| Crystal | Case | Theory | Remark | Result |
|---|---|---|---|---|
| elementary step SiF2CH3* + * → CH3* + SiF2* on Si-terminated CoSi2(111) | - | r2SCAN+rVV10//rev-vdW-DF2 | not checked against measurements | surface reaction energy ΔE, each adsorbate in its own cell 0.07 eV |
| H-transfer step from adsorbed CH3C(CH2)(CH3)NH2 to the Ni(111) surface, CH3C(CH2)(CH3)NH2* → CH3C(CH)(CH3)NH2* + H* | - | r2SCAN+rVV10//rev-vdW-DF2 | not checked against measurements | surface reaction energy ΔE, each adsorbate in its own cell -0.21 eV |
| OH-terminated a-WO3 (4.1 OH/nm²) as a model for tungsten native oxide | reaction O-H* + Hf(NMe2)4 → O-Hf(NMe2)3* + HNMe2 (Hf(NMe2)4 = tetrakis(dimethylamido)hafnium) at a full inhibitor layer of trimethoxy(propyl)silane (bound by Si(nPr)(OMe)3 + H* → SiC5H13O2* + CH4O; 2.0 per nm²), less one molecule per cell,, surface cell area 1.46 nm² | optB88-vdW//r2SCAN+rVV10 | not checked against measurements; one patch of a glass that a learned potential made | ΔE_rxn (separated reactants → adsorbed products) -2.22 eV; E(separated products) − E(separated reactants) -1.56 eV |
| reaction Si(CH3)(OC(CF3)(CHC(CF3)(O)))* → hfac* + SiCH3* on Ru(0001) | hfac: hexafluoroacetylacetonate | r2SCAN+rVV10//rev-vdW-DF2 | not checked against measurements | surface reaction energy ΔE, each adsorbate in its own cell -0.07 eV |
| elementary step CH3CHCHC(CH3)O* → CH3CCHC(CH3)O* + H* at the Al/Ir-terminated (110) surface of IrAl | - | rev-vdW-DF2 | not checked against measurements | surface reaction energy ΔE, each adsorbate in its own cell -0.12 eV |
| CH2CHCCH* → CHCHCCH* + H* on the Ni/Si-terminated NiSi(010) surface (lattice parameters b < a < c) | - | r2SCAN+rVV10//rev-vdW-DF2 | not checked against measurements | surface reaction energy ΔE, each adsorbate in its own cell -0.01 eV |
| NH3* + I* -> NH2* + HI* step on the Al-terminated Al3Ta(110) slab | - | r2SCAN+rVV10//rev-vdW-DF2 | not checked against measurements | surface reaction energy ΔE, each adsorbate in its own cell 1.21 eV |
| amorphous Ta2O5 surface with an OH density of 4.7 nm⁻² | reaction [C6H6N]* + MoCl5 → Cl* + [C6H6N]MoCl4 at a full inhibitor layer of aniline (bound by aniline + OH* → C6H6N* + H2O; 3.9 per nm²), less one molecule per cell,, surface cell area 1.27 nm² | optB88-vdW//r2SCAN+rVV10 | not checked against measurements; in the adsorbed product the ligand only bridges to the surface; one patch of a glass that a learned potential made; the slab has a lower form | ΔE_rxn (separated reactants → adsorbed products) -0.59 eV |